Simulation summary

Q: What does RPBE//rev-vdW-DF2 give for CH3CHOH adsorbed on Ni(111) (remark: the same calculation in rev-vdW-DF2 missed its lab check)?
A: The formation energy E_f with respect to gaseous CH4, H2O and H2 is 2.77 eV.